Simulation summary

- MgCd3Se4 (space group Cm): PBEsol bulk modulus B0 51 GPa
- TiCr5Ga2 (space group P-4m2): r2SCAN average DOS within approximately ±0.2 eV of the Fermi level 0.680 states/eV per atom
- HfTa4 (space group C2/m): optB86b-vdW calculated band gap Eg 0.00 eV
- Zn2Pb2Bi3As (space group C2): HSEsol+SOC average DOS within approximately ±0.2 eV of the Fermi level 0.134 states/eV per atom
- Ca2Au (space group I4/mmm): HSE06 calculated band gap Eg 0.00 eV
- RbNaAuAs (space group Ama2): LDA formation energy -0.43 eV/atom
- Hf2WN3 (space group Immm), on the lattice of Hf2CrN3: r2SCAN lowest optical-branch frequency at the BZ center (negative for an imaginary mode) -134.0 cm-1
- ZrSe2 (space group I-42d): HSE06 calculated band gap Eg 2.41 eV; vs experimental value: ZrSe2 (phase not stated): band gap 1.2 eV (single crystal, 298 K, indirect, E perpendicular to c, optical transmission)
- ZnHfO3 (space group R3c): r2SCAN static dielectric constant κ 27.9
- Al3PSb2 (space group I-4m2), -4.5% biaxial strain in the (001) plane: GLLB-SC calculated band gap Eg 1.20 eV
- Ge2MnTe4 (space group C2/m): rev-vdW-DF2+SOC net magnetization 0.51 Bohr magnetons per atom
- RaMgPH (space group P3m1), -1% biaxial strain in the (0001) plane: HSE06 calculated band gap Eg 2.71 eV
- CaZr2Co2 (space group I4/mmm): PBEsol elastic constant C33 126.0 GPa, elastic constant C44 31.98 GPa, Voigt-Reuss-Hill Poisson ratio ν_VRH 0.359, longitudinal sound velocity vl (polycrystalline) 4.920 km/s, speed of sound (shear waves, polycrystal) 2.308 km/s, elastic-constant Debye temperature TD 288.4 K
- Co3NiRu4 (space group Im-3m): r2SCAN net magnetization 1.42 Bohr magnetons per atom
- LaCo2Ga2B (space group P4/mmm): r2SCAN average DOS within approximately ±0.2 eV of the Fermi level 0.406 states/eV per atom, spin polarisation in the vicinity of the Fermi level 41.31 %, maximum atom-resolved spin moment 0.916 Bohr magnetons
- La2NiGa3 (space group Pmm2): PBEsol average DOS within approximately ±0.2 eV of the Fermi level 0.815 states/eV per atom, shear modulus (VRH average) 31.66 GPa, Hill-averaged Young's modulus 83.17 GPa, free-carrier plasma energy averaged over all directions 3.257 eV, (ρλ)_avg over directions 16.17 10⁻¹⁶ Ω m², Voigt-Reuss-Hill Poisson ratio ν_VRH 0.313